{"compound": "free monolayer of h-BN", "system": "one impact of a neutral 25 eV F atom, incident along the normal, aimed at a point 0.1 Å from the highest B atom, on a line that passes 0.10 Å from B at the top and 1.38 Å from N at the top, slab at 0 K", "method": "r²SCAN molecular dynamics", "remark": "not checked against measurements; one trajectory, not a mean", "energy along the normal that the reflected F lacks to escape [eV]": 0.73, "lateral kinetic energy of the reflected F (as it comes clear) [eV]": 0.56}